Relaxed structures from a DFT study of an adlayer of tmeda on Al-terminated Ni2Al3(10-11)

They can include metastable forms and reference structures, such as a clean host or a free molecule. Learned potentials proposed many of the starting structures, and made any amorphous part.

A slab (Al96C24H64N8Ni48), relaxed in rev-vdW-DF2 with the first 80 atoms held:
240
Lattice="14.4624 0 0 -5.5086 13.3723 0 0 0 30" pbc="T T F"
Al 3.022 0.398 6
Al 11.372 2.069 6
Al 5.26 3.741 6
Al -0.852 5.412 6
Al 7.498 7.084 6
Al 1.386 8.755 6
Al 9.737 10.427 6
Al 3.625 12.099 6
Al 5.679 1.039 6.107
Al 8.526 1.554 6.054
Al -0.432 2.711 6.107
Al 2.414 3.226 6.054
Al 7.918 4.382 6.107
Al 10.764 4.897 6.054
Al 1.806 6.054 6.107
Al 4.652 6.569 6.054
Al 10.156 7.725 6.107
Al -1.46 8.24 6.054
Al 4.044 9.397 6.107
Al 6.891 9.912 6.054
Al -2.068 11.068 6.107
Al 0.779 11.583 6.054
Al 6.283 12.74 6.107
Al -5.333 13.255 6.054
Ni 1.365 1.507 7.418
Ni 9.716 3.178 7.418
Ni 3.604 4.85 7.418
Ni -2.508 6.521 7.418
Ni 5.842 8.193 7.418
Ni -0.27 9.864 7.418
Ni 8.081 11.536 7.418
Ni 1.969 13.207 7.418
Ni 10.133 0.478 7.528
Ni 4.022 2.149 7.528
Ni 12.372 3.821 7.528
Ni 6.26 5.492 7.528
Ni 0.148 7.164 7.528
Ni 8.498 8.835 7.528
Ni 2.386 10.507 7.528
Ni -3.725 12.178 7.528
Al 5.819 0.945 8.839
Al -0.292 2.617 8.839
Al 8.058 4.288 8.839
Al 1.946 5.96 8.839
Al 10.296 7.631 8.839
Al 4.184 9.303 8.839
Al -1.928 10.974 8.839
Al 6.423 12.646 8.839
Al 2.973 0.43 8.892
Al 8.477 1.587 8.946
Al 11.324 2.102 8.892
Al 2.365 3.258 8.946
Al 5.212 3.773 8.892
Al 10.716 4.929 8.946
Al -0.9 5.445 8.892
Al 4.604 6.601 8.946
Al 7.45 7.116 8.892
Al -1.508 8.273 8.946
Al 1.338 8.788 8.892
Al 6.843 9.944 8.946
Al 9.689 10.459 8.892
Al 0.73 11.616 8.946
Al 3.577 12.131 8.892
Al -5.381 13.287 8.946
Ni 10.275 0.383 10.257
Ni 4.163 2.054 10.257
Ni 12.514 3.726 10.257
Ni 6.402 5.397 10.257
Ni 0.29 7.069 10.257
Ni 8.64 8.74 10.257
Ni 2.529 10.412 10.257
Ni -3.583 12.083 10.257
Ni 12.932 1.025 10.366
Ni 6.82 2.696 10.366
Ni 0.708 4.368 10.366
Ni 9.058 6.04 10.366
Ni 2.946 7.711 10.366
Ni -3.166 9.383 10.366
Ni 5.185 11.054 10.366
Ni -0.927 12.726 10.366
Al 8.594 1.507 11.634
Al 4.722 6.523 11.634
Al -1.391 8.193 11.634
Al -5.264 13.21 11.634
Al 2.93 0.459 11.743
Al 5.776 0.966 11.733
Al 11.268 2.141 11.742
Al -0.327 2.649 11.732
Al 2.494 3.167 11.677
Al 5.154 3.809 11.742
Al 8.026 4.316 11.736
Al 10.849 4.846 11.677
Al -0.943 5.473 11.743
Al 1.908 5.979 11.736
Al 7.407 7.145 11.743
Al 10.253 7.652 11.733
Al 1.283 8.827 11.742
Al 4.149 9.335 11.732
Al 6.971 9.853 11.677
Al 9.631 10.496 11.742
Al -1.96 11.002 11.736
Al 0.864 11.532 11.677
Al 3.534 12.159 11.743
Al 6.385 12.666 11.736
Ni 13.11 0.895 13.204
Ni 7.008 2.582 13.203
Ni 3.124 7.581 13.204
Ni -2.978 9.268 13.203
Ni 1.288 1.564 13.256
Ni 9.625 3.298 13.33
Ni 0.925 4.255 13.258
Ni 3.459 4.888 13.33
Ni 9.246 5.881 13.258
Ni -2.591 6.57 13.255
Ni 5.765 8.251 13.256
Ni -0.361 9.984 13.33
Ni 5.402 10.941 13.258
Ni 7.936 11.575 13.33
Ni -0.74 12.568 13.258
Ni 1.886 13.257 13.255
Al 3.052 0.387 14.397
Al 8.862 1.346 14.362
Al 11.431 2.16 14.385
Al 5.198 3.65 14.385
Al -0.83 5.39 14.397
Al 4.975 6.336 14.361
Al 7.529 7.074 14.396
Al -1.123 8.032 14.362
Al 1.446 8.846 14.385
Al 9.675 10.336 14.385
Al 3.647 12.076 14.397
Al -5.011 13.022 14.361
Al 5.639 1.063 14.472
Al -0.471 2.74 14.472
Al 10.116 7.749 14.473
Al 4.005 9.426 14.472
Al 2.596 3.017 14.612
Al 7.778 4.403 14.576
Al 11.028 4.807 14.611
Al 1.734 6.174 14.576
Al 7.073 9.703 14.612
Al -2.207 11.089 14.576
Al 1.042 11.493 14.611
Al 6.211 12.86 14.576
H 9.985 3.337 16.895
H 3.56 4.541 16.893
H 0.816 4.626 16.856
H 8.863 5.842 16.855
H 0 10.023 16.894
H 8.037 11.227 16.893
H 5.293 11.312 16.855
H -1.123 12.528 16.854
N 7.615 4.214 17.041
N 1.847 6.399 17.04
N -2.37 10.901 17.041
N 6.323 13.085 17.04
H 9.787 0.195 17.09
H 13.181 1.292 17.071
H 10.887 1.583 17.058
H 4.567 2.307 17.144
H 6.668 2.365 17.071
N 2.518 2.785 17.119
H 12.434 3.256 17.145
H 5.525 4.375 17.058
N 11.213 4.969 17.12
H 6.39 5.921 17.089
H -0.198 6.882 17.09
H 3.196 7.978 17.07
H 0.902 8.27 17.058
H 9.044 8.993 17.143
H -3.317 9.052 17.071
N 6.995 9.471 17.118
H 2.448 9.942 17.145
H -4.46 11.062 17.059
N 1.227 11.655 17.12
H -3.596 12.607 17.089
H 3.474 0.92 17.181
H 8.427 2.259 17.169
H -1.161 4.794 17.182
H 3.964 6.392 17.167
H 7.952 7.606 17.18
H -1.559 8.945 17.169
H 3.316 11.48 17.183
H 8.441 13.079 17.167
H 7.701 0.118 17.264
H 5.94 0.243 17.285
H 1.188 1.194 17.263
H 0.402 2.775 17.283
H -2.284 6.804 17.263
H 10.418 6.93 17.283
H 5.665 7.88 17.263
H 4.879 9.46 17.284
C 13.09 0.292 17.518
C 10.738 0.582 17.481
C 7.558 2.83 17.518
C 6.394 4.895 17.481
C 1.568 5.044 17.547
C 8.762 4.988 17.547
C 3.105 6.978 17.517
C 0.753 7.269 17.481
C -2.427 9.517 17.518
C -3.591 11.581 17.481
C -1.224 11.674 17.547
C 6.045 11.73 17.547
C 3.625 1.935 17.566
C 1.275 2.218 17.648
C 2.793 4.153 17.581
C 10.052 4.195 17.583
C 12.42 4.269 17.568
C 11.264 6.335 17.649
C 8.102 8.621 17.566
C 5.752 8.903 17.648
C 7.27 10.839 17.581
C 0.066 10.88 17.582
C 2.434 10.955 17.567
C 1.279 13.02 17.649
H 13.116 0.369 18.625
H 10.708 0.635 18.59
H 7.495 2.777 18.626
H 10.236 3.805 18.607
H 3.224 4.13 18.605
H 6.333 4.903 18.59
H 1.111 5.105 18.557
H 8.531 5.389 18.556
H 3.131 7.057 18.625
H 0.723 7.322 18.59
H -2.49 9.464 18.626
H 0.25 10.49 18.605
H 7.701 10.816 18.605
H -3.652 11.589 18.59
H 5.587 11.791 18.556
H -1.454 12.075 18.556
H 3.676 1.918 18.677
H 12.455 4.227 18.678
H 8.153 8.604 18.676
H 2.469 10.913 18.678
H 1.274 2.196 18.759
H 11.284 6.344 18.76
H 5.752 8.882 18.759
H 1.299 13.029 18.76

A slab (Al96C24H64N8Ni48), relaxed in rev-vdW-DF2 with the first 80 atoms held:
240
Lattice="14.4624 0 0 -5.5086 13.3723 0 0 0 30" pbc="T T F"
Al 3.022 0.398 6
Al 11.372 2.069 6
Al 5.26 3.741 6
Al -0.852 5.412 6
Al 7.498 7.084 6
Al 1.386 8.755 6
Al 9.737 10.427 6
Al 3.625 12.099 6
Al 5.679 1.039 6.107
Al 8.526 1.554 6.054
Al -0.432 2.711 6.107
Al 2.414 3.226 6.054
Al 7.918 4.382 6.107
Al 10.764 4.897 6.054
Al 1.806 6.054 6.107
Al 4.652 6.569 6.054
Al 10.156 7.725 6.107
Al -1.46 8.24 6.054
Al 4.044 9.397 6.107
Al 6.891 9.912 6.054
Al -2.068 11.068 6.107
Al 0.779 11.583 6.054
Al 6.283 12.74 6.107
Al -5.333 13.255 6.054
Ni 1.365 1.507 7.418
Ni 9.716 3.178 7.418
Ni 3.604 4.85 7.418
Ni -2.508 6.521 7.418
Ni 5.842 8.193 7.418
Ni -0.27 9.864 7.418
Ni 8.081 11.536 7.418
Ni 1.969 13.207 7.418
Ni 10.133 0.478 7.528
Ni 4.022 2.149 7.528
Ni 12.372 3.821 7.528
Ni 6.26 5.492 7.528
Ni 0.148 7.164 7.528
Ni 8.498 8.835 7.528
Ni 2.386 10.507 7.528
Ni -3.725 12.178 7.528
Al 5.819 0.945 8.839
Al -0.292 2.617 8.839
Al 8.058 4.288 8.839
Al 1.946 5.96 8.839
Al 10.296 7.631 8.839
Al 4.184 9.303 8.839
Al -1.928 10.974 8.839
Al 6.423 12.646 8.839
Al 2.973 0.43 8.892
Al 8.477 1.587 8.946
Al 11.324 2.102 8.892
Al 2.365 3.258 8.946
Al 5.212 3.773 8.892
Al 10.716 4.929 8.946
Al -0.9 5.445 8.892
Al 4.604 6.601 8.946
Al 7.45 7.116 8.892
Al -1.508 8.273 8.946
Al 1.338 8.788 8.892
Al 6.843 9.944 8.946
Al 9.689 10.459 8.892
Al 0.73 11.616 8.946
Al 3.577 12.131 8.892
Al -5.381 13.287 8.946
Ni 10.275 0.383 10.257
Ni 4.163 2.054 10.257
Ni 12.514 3.726 10.257
Ni 6.402 5.397 10.257
Ni 0.29 7.069 10.257
Ni 8.64 8.74 10.257
Ni 2.529 10.412 10.257
Ni -3.583 12.083 10.257
Ni 12.932 1.025 10.366
Ni 6.82 2.696 10.366
Ni 0.708 4.368 10.366
Ni 9.058 6.04 10.366
Ni 2.946 7.711 10.366
Ni -3.166 9.383 10.366
Ni 5.185 11.054 10.366
Ni -0.927 12.726 10.366
Al 8.595 1.521 11.613
Al 2.468 3.17 11.609
Al 10.834 4.83 11.629
Al -5.257 13.221 11.626
Al 5.8 0.969 11.726
Al 1.891 5.978 11.733
Al 4.754 6.515 11.66
Al 10.288 7.63 11.704
Al -1.364 8.19 11.693
Al 1.284 8.83 11.739
Al 4.158 9.335 11.724
Al 6.981 9.845 11.692
Al -1.944 10.981 11.703
Al 0.868 11.522 11.707
Al 6.422 12.645 11.699
Al 2.937 0.452 11.79
Al 11.288 2.102 11.788
Al -0.345 2.658 11.761
Al 5.16 3.784 11.757
Al 8 4.32 11.761
Al -0.949 5.477 11.764
Al 7.425 7.15 11.771
Al 9.646 10.499 11.766
Al 3.537 12.177 11.754
Ni 3.099 7.607 13.102
Ni 13.136 0.917 13.236
Ni 7.054 2.584 13.244
Ni 0.918 4.233 13.246
Ni 3.538 4.928 13.239
Ni 9.239 5.868 13.218
Ni -3.004 9.246 13.21
Ni 5.354 10.911 13.227
Ni -0.779 12.634 13.188
Ni 1.274 1.573 13.268
Ni 9.654 3.226 13.261
Ni -2.556 6.635 13.315
Ni 5.775 8.254 13.297
Ni -0.38 9.943 13.331
Ni 7.93 11.557 13.328
Ni 1.826 13.228 13.33
Al 8.94 1.241 14.288
Al 2.834 2.995 14.298
Al -5.02 13.013 14.332
Al 5.381 3.869 14.433
Al 11.125 4.71 14.352
Al -0.767 5.468 14.435
Al 7.453 6.969 14.44
Al 10 7.755 14.406
Al 1.415 8.789 14.391
Al 9.684 10.363 14.441
Al -2.238 11.154 14.403
Al 3.51 11.928 14.405
Al 6.069 12.861 14.376
Al 3.026 0.387 14.517
Al 5.562 1.173 14.456
Al 11.453 2.11 14.489
Al 1.805 6.127 14.526
Al 4.785 6.48 14.505
Al 3.989 9.354 14.5
Al -0.402 2.733 14.645
Al 8.019 4.321 14.677
Al -1.241 8.16 14.658
Al 7.061 9.733 14.677
Al 0.801 11.513 14.688
H 9.073 2.189 16.658
H 1.982 2.536 16.701
H 1.24 4.148 16.666
H -1.681 10.434 16.691
H 0.695 0.592 16.82
H 13.367 0.704 16.881
H 7.312 2.245 16.922
N -0.103 2.555 16.886
N 8.263 4.101 16.926
H 10.374 4.245 16.916
H -3.456 8.79 16.869
H 0.971 9.495 16.873
H 7.274 11.909 16.913
H 9.482 5.81 16.957
H 11.443 7.056 16.956
H 6.069 7.917 16.973
N -1.383 8.384 16.962
H 4.886 9.227 16.988
N 6.883 9.846 16.988
H 5.539 11.481 16.974
N 0.652 11.553 16.971
H 2.727 11.152 17.127
H -1.306 12.396 17.13
H 2.295 12.881 17.062
H 5.535 0.182 17.217
C 1.221 3.172 17.187
H 7.068 5.811 17.208
H 8.959 10.175 17.176
C -0.156 1.126 17.273
C 8.278 2.65 17.272
H 12.306 2.834 17.266
H -1.186 4.322 17.312
H 6.185 4.271 17.313
C 9.509 4.778 17.342
H 0.544 7.544 17.338
C -2.776 8.06 17.333
H 8.455 8.472 17.322
H -0.808 6.413 17.399
C 5.835 8.887 17.443
C -1.128 9.786 17.4
C 6.536 11.23 17.367
H 10.359 0.785 17.509
C 0.346 10.181 17.473
C 2.002 11.904 17.471
C -0.293 12.547 17.528
C -1.196 3.259 17.59
C 7.124 4.778 17.581
C 8.189 9.505 17.591
C -0.497 7.432 17.668
H 4.301 6.468 17.835
H 2.982 8.696 17.929
H 2.735 1.066 18.028
H -0.106 1.016 18.369
H 9.613 4.791 18.442
H -2.901 8.084 18.434
H -1.599 9.926 18.394
H 0.691 10.119 18.523
H 6.552 11.373 18.464
C 10.457 0.866 18.604
C 1.605 3.439 18.638
H 2.554 4.03 18.59
H 1.995 11.946 18.578
H -0.3 12.49 18.635
C 8.51 2.292 18.744
H -1.098 3.142 18.684
H 7.249 4.791 18.68
H 8.162 9.625 18.69
H 11.528 0.799 18.847
H -0.581 7.569 18.764
C 4.412 6.611 18.936
H 7.94 1.36 18.975
C 3.213 8.694 19.018
C 5.654 8.722 18.966
C 2.883 1.427 19.057
H 3.856 1.974 19.085
N 9.924 2.131 19.091
H 0.859 4.098 19.112
H 4.432 13.363 19.067
H 5.333 6.105 19.263
H 8.085 3.068 19.398
H 3.558 6.109 19.418
N 4.444 8.002 19.359
H 6.513 8.178 19.394
H 3.269 9.739 19.363
N 1.77 2.262 19.489
H 2.37 8.206 19.534
H 5.618 9.708 19.458
H 2.96 0.55 19.717
C 10.13 2.25 20.526
H 11.203 2.163 20.753
C 1.94 2.661 20.877
H 9.78 3.232 20.878
H 2.856 3.278 21.035
H 9.593 1.462 21.105
H 1.071 3.25 21.207
H 2.017 1.769 21.515

A slab (Al96C24H64N8Ni48), relaxed in rev-vdW-DF2 with the first 80 atoms held:
240
Lattice="14.4624 0 0 -5.5086 13.3723 0 0 0 30" pbc="T T F"
Al 3.022 0.398 6
Al 11.372 2.069 6
Al 5.26 3.741 6
Al -0.852 5.412 6
Al 7.498 7.084 6
Al 1.386 8.755 6
Al 9.737 10.427 6
Al 3.625 12.099 6
Al 5.679 1.039 6.107
Al 8.526 1.554 6.054
Al -0.432 2.711 6.107
Al 2.414 3.226 6.054
Al 7.918 4.382 6.107
Al 10.764 4.897 6.054
Al 1.806 6.054 6.107
Al 4.652 6.569 6.054
Al 10.156 7.725 6.107
Al -1.46 8.24 6.054
Al 4.044 9.397 6.107
Al 6.891 9.912 6.054
Al -2.068 11.068 6.107
Al 0.779 11.583 6.054
Al 6.283 12.74 6.107
Al -5.333 13.255 6.054
Ni 1.365 1.507 7.418
Ni 9.716 3.178 7.418
Ni 3.604 4.85 7.418
Ni -2.508 6.521 7.418
Ni 5.842 8.193 7.418
Ni -0.27 9.864 7.418
Ni 8.081 11.536 7.418
Ni 1.969 13.207 7.418
Ni 10.133 0.478 7.528
Ni 4.022 2.149 7.528
Ni 12.372 3.821 7.528
Ni 6.26 5.492 7.528
Ni 0.148 7.164 7.528
Ni 8.498 8.835 7.528
Ni 2.386 10.507 7.528
Ni -3.725 12.178 7.528
Al 5.819 0.945 8.839
Al -0.292 2.617 8.839
Al 8.058 4.288 8.839
Al 1.946 5.96 8.839
Al 10.296 7.631 8.839
Al 4.184 9.303 8.839
Al -1.928 10.974 8.839
Al 6.423 12.646 8.839
Al 2.973 0.43 8.892
Al 8.477 1.587 8.946
Al 11.324 2.102 8.892
Al 2.365 3.258 8.946
Al 5.212 3.773 8.892
Al 10.716 4.929 8.946
Al -0.9 5.445 8.892
Al 4.604 6.601 8.946
Al 7.45 7.116 8.892
Al -1.508 8.273 8.946
Al 1.338 8.788 8.892
Al 6.843 9.944 8.946
Al 9.689 10.459 8.892
Al 0.73 11.616 8.946
Al 3.577 12.131 8.892
Al -5.381 13.287 8.946
Ni 10.275 0.383 10.257
Ni 4.163 2.054 10.257
Ni 12.514 3.726 10.257
Ni 6.402 5.397 10.257
Ni 0.29 7.069 10.257
Ni 8.64 8.74 10.257
Ni 2.529 10.412 10.257
Ni -3.583 12.083 10.257
Ni 12.932 1.025 10.366
Ni 6.82 2.696 10.366
Ni 0.708 4.368 10.366
Ni 9.058 6.04 10.366
Ni 2.946 7.711 10.366
Ni -3.166 9.383 10.366
Ni 5.185 11.054 10.366
Ni -0.927 12.726 10.366
Al 8.594 1.516 11.63
Al 4.731 6.527 11.635
Al -1.381 8.193 11.636
Al 2.928 0.458 11.741
Al 5.797 0.965 11.71
Al -0.325 2.649 11.733
Al 2.493 3.167 11.681
Al 5.152 3.807 11.74
Al 10.844 4.835 11.683
Al -0.955 5.478 11.73
Al 1.907 5.976 11.738
Al 10.276 7.63 11.693
Al 1.287 8.823 11.728
Al 4.148 9.344 11.75
Al 6.973 9.858 11.686
Al -1.961 11 11.712
Al 0.877 11.527 11.677
Al 3.535 12.167 11.75
Al 6.389 12.657 11.74
Al -5.262 13.199 11.657
Al 11.273 2.136 11.757
Al 8.015 4.321 11.75
Al 7.418 7.148 11.755
Al 9.641 10.49 11.779
Ni 13.084 0.91 13.192
Ni 7.022 2.574 13.223
Ni 3.121 7.58 13.188
Ni -2.997 9.267 13.155
Ni -0.747 12.59 13.187
Ni 1.286 1.564 13.267
Ni 9.628 3.295 13.331
Ni 0.933 4.256 13.28
Ni 3.462 4.886 13.332
Ni 9.242 5.886 13.255
Ni -2.604 6.589 13.265
Ni 5.783 8.256 13.264
Ni -0.345 9.965 13.274
Ni 5.405 10.933 13.293
Ni 1.856 13.24 13.292
Ni 7.941 11.583 13.362
Al 8.916 1.294 14.327
Al 3.01 0.328 14.4
Al 5.569 1.095 14.419
Al 11.439 2.193 14.416
Al 5.23 3.695 14.38
Al -0.829 5.419 14.369
Al 4.934 6.368 14.373
Al 7.496 7.022 14.416
Al 10.036 7.819 14.393
Al -1.153 8.071 14.386
Al 1.456 8.861 14.363
Al 3.569 11.993 14.4
Al -5.111 13.105 14.435
Al -0.477 2.75 14.472
Al 4.035 9.378 14.509
Al 9.759 10.442 14.469
Al -2.141 11.077 14.472
Al 2.635 2.989 14.609
Al 7.825 4.375 14.608
Al 11.009 4.838 14.626
Al 1.748 6.181 14.587
Al 7.148 9.681 14.624
Al 6.145 12.886 14.565
Al 0.911 11.489 14.669
H 0.822 4.604 16.827
H 5.258 11.257 16.83
H 3.58 4.492 16.891
H 8.795 5.885 16.912
H 8.046 11.331 16.946
H 7.285 0.064 17.024
H 10.088 3.4 17.007
H 5.563 4.248 17.021
N 7.661 4.175 17.032
H -1.162 5.02 17.045
N 1.874 6.372 17.004
H 0.946 8.259 17.027
H -0.443 9.922 17.024
H 5.517 0.098 17.148
H 9.635 0.078 17.076
H 3.442 0.86 17.13
H 10.665 1.524 17.081
H 4.558 2.239 17.116
H 8.535 2.241 17.102
H 6.77 2.297 17.06
N 2.512 2.742 17.067
N 11.203 5.125 17.058
H 6.364 5.828 17.118
H 3.997 6.353 17.126
H -0.171 6.894 17.087
H -2.37 7.025 17.101
H 10.333 7.068 17.14
H 8.208 7.736 17.099
H 3.237 7.947 17.071
N 7.096 9.511 17.075
N 0.901 11.55 17.092
H 3.01 11.497 17.066
H -1.806 12.039 17.079
N 6.2 13.082 17.056
H 1.188 1.14 17.214
H 12.962 1.368 17.174
H 0.389 2.72 17.199
H 12.485 3.457 17.181
H 5.868 7.829 17.187
H 9.19 9.216 17.158
H 2.244 9.917 17.222
H 8.314 13.199 17.236
H 4.985 9.359 17.258
C 10.559 0.509 17.487
C 3.605 1.873 17.522
C 7.661 2.78 17.488
C 12.454 4.503 17.513
C 6.403 4.789 17.474
C 1.58 5.016 17.515
C 11.206 6.524 17.518
C 3.141 6.935 17.492
C 0.795 7.261 17.457
C 8.266 8.745 17.526
C 2.177 10.963 17.544
C 5.986 11.704 17.532
C 0.911 12.961 17.506
C 12.921 0.347 17.583
C 1.261 2.173 17.584
C 2.793 4.104 17.556
C 10.103 4.315 17.618
C 8.754 5.006 17.576
C 5.896 8.847 17.599
C 7.262 10.884 17.579
H -4.027 11.904 17.591
C -0.2 10.751 17.713
C -1.472 11.531 18.005
N -2.565 10.667 18.434
H 1.125 5.09 18.524
H 5.515 11.725 18.538
H 10.505 0.545 18.596
H 3.639 1.846 18.632
H 7.63 2.708 18.595
H 3.202 4.058 18.587
H 12.534 4.564 18.619
H 6.328 4.756 18.582
H 8.479 5.359 18.591
H 11.238 6.583 18.626
H 3.166 6.985 18.601
H 0.787 7.319 18.567
H 8.28 8.691 18.636
H 7.642 10.851 18.62
H 2.26 11.035 18.648
C -3.768 11.472 18.573
H 0.996 13.068 18.607
H 12.915 0.388 18.693
H 1.247 2.167 18.695
H 10.349 4.025 18.661
H 5.912 8.8 18.709
H 0.186 10.317 18.654
H -1.278 12.314 18.779
H 9.864 10.841 18.914
H -3.639 12.303 19.31
H -1.457 9.227 19.514
C -2.281 9.94 19.661
H -3.172 9.365 19.953
H -2.013 10.615 20.509

A slab (Al96C24H64N8Ni48), relaxed in rev-vdW-DF2 with the first 80 atoms held:
240
Lattice="14.4624 0 0 -5.5086 13.3723 0 0 0 30" pbc="T T F"
Al 3.022 0.398 6
Al 11.372 2.069 6
Al 5.26 3.741 6
Al -0.852 5.412 6
Al 7.498 7.084 6
Al 1.386 8.755 6
Al 9.737 10.427 6
Al 3.625 12.099 6
Al 5.679 1.039 6.107
Al 8.526 1.554 6.054
Al -0.432 2.711 6.107
Al 2.414 3.226 6.054
Al 7.918 4.382 6.107
Al 10.764 4.897 6.054
Al 1.806 6.054 6.107
Al 4.652 6.569 6.054
Al 10.156 7.725 6.107
Al -1.46 8.24 6.054
Al 4.044 9.397 6.107
Al 6.891 9.912 6.054
Al -2.068 11.068 6.107
Al 0.779 11.583 6.054
Al 6.283 12.74 6.107
Al -5.333 13.255 6.054
Ni 1.365 1.507 7.418
Ni 9.716 3.178 7.418
Ni 3.604 4.85 7.418
Ni -2.508 6.521 7.418
Ni 5.842 8.193 7.418
Ni -0.27 9.864 7.418
Ni 8.081 11.536 7.418
Ni 1.969 13.207 7.418
Ni 10.133 0.478 7.528
Ni 4.022 2.149 7.528
Ni 12.372 3.821 7.528
Ni 6.26 5.492 7.528
Ni 0.148 7.164 7.528
Ni 8.498 8.835 7.528
Ni 2.386 10.507 7.528
Ni -3.725 12.178 7.528
Al 5.819 0.945 8.839
Al -0.292 2.617 8.839
Al 8.058 4.288 8.839
Al 1.946 5.96 8.839
Al 10.296 7.631 8.839
Al 4.184 9.303 8.839
Al -1.928 10.974 8.839
Al 6.423 12.646 8.839
Al 2.973 0.43 8.892
Al 8.477 1.587 8.946
Al 11.324 2.102 8.892
Al 2.365 3.258 8.946
Al 5.212 3.773 8.892
Al 10.716 4.929 8.946
Al -0.9 5.445 8.892
Al 4.604 6.601 8.946
Al 7.45 7.116 8.892
Al -1.508 8.273 8.946
Al 1.338 8.788 8.892
Al 6.843 9.944 8.946
Al 9.689 10.459 8.892
Al 0.73 11.616 8.946
Al 3.577 12.131 8.892
Al -5.381 13.287 8.946
Ni 10.275 0.383 10.257
Ni 4.163 2.054 10.257
Ni 12.514 3.726 10.257
Ni 6.402 5.397 10.257
Ni 0.29 7.069 10.257
Ni 8.64 8.74 10.257
Ni 2.529 10.412 10.257
Ni -3.583 12.083 10.257
Ni 12.932 1.025 10.366
Ni 6.82 2.696 10.366
Ni 0.708 4.368 10.366
Ni 9.058 6.04 10.366
Ni 2.946 7.711 10.366
Ni -3.166 9.383 10.366
Ni 5.185 11.054 10.366
Ni -0.927 12.726 10.366
Al 8.6 1.52 11.624
Al 2.484 3.192 11.611
Al 10.821 4.839 11.616
Al 4.722 6.501 11.627
Al 5.817 0.947 11.703
Al -0.313 2.641 11.727
Al 10.245 7.649 11.73
Al -1.359 8.186 11.655
Al 4.175 9.303 11.704
Al 6.987 9.863 11.693
Al 9.635 10.5 11.741
Al -1.953 11.005 11.723
Al 0.87 11.517 11.691
Al 6.407 12.652 11.704
Al -5.245 13.192 11.706
Al 2.933 0.475 11.754
Al 11.287 2.124 11.79
Al 5.177 3.772 11.789
Al 8.006 4.33 11.763
Al -0.951 5.456 11.757
Al 1.889 5.991 11.759
Al 7.401 7.149 11.762
Al 1.312 8.821 11.77
Al 3.535 12.17 11.77
Ni -3.01 9.275 13.107
Ni 13.082 0.933 13.19
Ni 7.03 2.589 13.241
Ni 0.943 4.254 13.242
Ni 9.265 5.909 13.246
Ni -2.575 6.595 13.24
Ni 3.129 7.539 13.218
Ni 5.346 10.919 13.211
Ni -0.757 12.583 13.224
Ni 1.225 1.524 13.328
Ni 9.624 3.246 13.272
Ni 3.543 4.896 13.261
Ni 5.794 8.306 13.312
Ni -0.335 9.926 13.294
Ni 7.968 11.613 13.333
Ni 1.819 13.227 13.33
Al 8.852 1.302 14.324
Al 2.83 2.911 14.284
Al 11.159 4.681 14.325
Al 5.016 6.379 14.348
Al 2.912 0.23 14.405
Al 5.473 1.158 14.384
Al -0.739 5.522 14.435
Al 7.58 7.145 14.432
Al 1.35 8.646 14.439
Al 3.894 9.422 14.409
Al 9.764 10.456 14.393
Al 3.569 12.027 14.448
Al 6.107 12.832 14.404
Al 11.385 2.072 14.514
Al -0.535 2.833 14.461
Al 5.345 3.779 14.492
Al 10.152 7.799 14.516
Al -1.308 8.139 14.486
Al -2.124 11.028 14.496
Al 7.952 4.416 14.651
Al 1.903 5.992 14.672
Al 7.104 9.831 14.661
Al 0.944 11.404 14.677
Al -5.305 13.178 14.686
H 2.943 3.84 16.648
H 9.182 2.394 16.733
H 6.667 12.093 16.693
H 7.408 2.351 16.765
H 10.349 4.45 16.835
H 6.562 0.195 16.939
H 1.186 3.918 16.938
N 8.238 4.257 16.906
N 2.16 5.762 16.924
H 4.273 5.875 16.907
H 9.443 5.993 16.886
H 3.403 7.453 16.948
H -0.002 9.534 16.936
H 4.889 10.46 16.875
H 9.317 11.148 16.867
H 5.319 8.723 16.954
N 6.961 10.043 16.96
H -1.229 10.802 16.964
N 0.745 11.488 16.988
H -0.661 13.068 16.974
N 9.004 13.207 16.967
H 12.556 0.679 17.113
H 1.689 1.166 17.067
H -3.383 12.809 17.13
H -0.575 1.836 17.217
C 8.295 2.808 17.243
H 6.962 5.912 17.171
H 0.995 7.488 17.221
H 2.806 11.89 17.204
C 2.161 4.312 17.272
C 9.484 4.966 17.284
H 0.086 5.962 17.307
C 3.417 6.421 17.334
H 8.884 9.193 17.33
C 5.567 9.724 17.334
H 2.36 10.169 17.323
H 6.176 4.335 17.407
H 7.527 8.068 17.401
C -0.272 10.487 17.421
C 7.221 11.444 17.4
C 0.34 12.853 17.378
C 1.397 0.187 17.473
C 13.565 0.828 17.521
H 4.075 2.28 17.461
C 8.696 11.835 17.469
C 7.099 4.905 17.591
C 1.032 6.45 17.584
C 2.056 11.188 17.602
H -1.868 8.142 17.704
C 7.844 9.086 17.664
H -3.13 10.401 17.913
H 10.887 2.372 17.982
H 9.61 4.977 18.378
H 3.524 6.439 18.434
H 5.447 9.745 18.436
H 6.753 11.584 18.396
C 4.233 2.376 18.548
H 9.044 11.772 18.518
H 0.338 12.983 18.477
H 1.385 0.226 18.58
H 13.549 0.765 18.628
H 8.135 1.282 18.719
H 5.306 2.224 18.738
C 8.283 2.394 18.714
C 2.421 3.959 18.742
H 7.285 4.979 18.679
H 1.155 6.451 18.683
H 2.013 11.292 18.702
C -1.771 8.223 18.812
H 7.766 9.226 18.76
C -0.462 10.288 18.939
C 10.664 2.094 19.023
H 1.791 3.081 19.019
N 3.833 3.692 19.027
C -2.9 10.339 19.001
H 10.578 0.981 19.066
H 3.674 1.557 19.062
H -0.875 7.667 19.126
H 7.402 2.821 19.219
H -2.652 7.728 19.252
N -1.694 9.59 19.307
H 2.091 4.78 19.398
H 0.382 9.711 19.356
H -2.81 11.364 19.395
N 9.459 2.756 19.499
H -3.76 9.855 19.492
H -0.476 11.261 19.459
H 11.519 2.399 19.644
C 4.122 3.825 20.447
H 5.195 3.657 20.623
H 3.871 4.841 20.789
C 9.233 2.467 20.906
H 9.059 1.381 21.096
H 3.555 3.096 21.072
H 8.354 3.022 21.267
H 10.107 2.78 21.496
